formula, case, theory, remark, ¹⁷O QCC (C_Q) [MHz], EFG asymmetry parameter η
InGaZnO4 in a low-density amorphous state at 4.75 g/cm³, "O atom (bonded to 1 In and 3 Zn; 3.09 Å from the defect) at an O vacancy (charge 0; the missing O was bonded to 1 Ga and 2 Zn; nearest metals Ga at 1.5 Å, Zn at 1.7 Å, Zn at 2.8 Å, In at 3.1 Å and Ga at 3.6 Å)", r²SCAN, such values missed their lab check; a learned potential made the glass, -2.14, 0.69